| Compound | Symmetry | Case | Theory | Remark | Average electron effective mass [m₀] |
|---|---|---|---|---|---|
| rhombohedral CuSbC2O6 | R-3, #148 | - | DFT (PBEsol) | doubtful | 1.67 |
| SnGeSi2O8 | P3 | - | PBE+D3 | - | 0.63 |
| orthorhombic Al3LuLa2O9 | Cmmm, #65 | external pressure of 1.5 GPa | DFT (PBE) | - | 0.54 |
| trigonal AlInScN3 | P3m1, #156 | - | DFT (LDA) | - | 0.52 |
| rhombohedral ordered ScIn0.5Ga0.5Se3 | R3, #146 | +1% isotropic strain within the (0001) plane | GLLB-SC | - | 0.48 |
| monoclinic ordered Ge0.125Si0.875C | Pm, #6 | in the SnSi7C8 lattice | DFT (r2SCAN) | - | 0.32 |
| GeSe | - | sheet, +3.2% equibiaxial in-plane strain | DFT (PBEsol) | - | 0.29 |
| orthorhombic In3P2As | Imm2, #44 | - | DFT (r2SCAN) | - | 0.05 |
| trigonal Zn3SSeTe | P3m1, #156 | +1.5% isotropic strain within the (0001) plane | GLLB-SC | - | 0.12 |
| rhombohedral CaCN2 | R-3m, #166 | [0001]–[1-100] shear strain: +1.5% | PW91 | - | 0.62 |
| trigonal ordered AlP0.5As0.5 | P3m1, #156 | [1-100]–[0001] shear strain: +1.2% | mBJ | doubtful | 0.35 |
| rock salt NaBr | - | -3.6% isotropic strain within the (001) plane | AM05 | - | 0.32 |
| Mg6CdZnO8 | P4/mmm | +2% uniaxial strain along [001], other dimensions held | DFT (PBE) | - | 0.26 |
| rhombohedral PtZr3S8 | R-3m, #166 | -3% isotropic strain within the (11-20) plane | DFT (PBE) | doubtful: the gap is so narrow that the bands may be inverted | 0.44 |
| Cs2Te3 | Cmc21 | +1.5% shear strain between [100] and [010] | PBE+D3(BJ) | - | 0.45 |
| monoclinic HfO2 | P21/c | at 7.5 GPa | WC | - | 1.28 |